First-principles data

1. Yb2TeO6 (P321): r2SCAN meta-GGA hole mass (in the ab plane) 42 m_e, hole mass (along c) 16 m_e
2. Li3Al2VO6 (C2/m): r2SCAN+U hole mass (at 2° from a) 2.4 m_e, hole mass (at 2° from the normal to the ab plane) 20 m_e, hole mass (along b) 22 m_e
3. Li2CuPdCl6 (P1): r2SCAN meta-GGA hole mass (at 7° from [1−11]) 1.4 m_e, hole mass (at 13° from [1−1−1]) 8.3 m_e, hole mass (at 14° from [110]) 10 m_e
4. CdAlBr4 (P-1): r2SCAN+rVV10 hole mass (at 18° from [01−1]) 2.9 m_e, hole mass (at 24° from [1−1−1]) 5.7 m_e, hole mass (at 20° from [101]) 9.3 m_e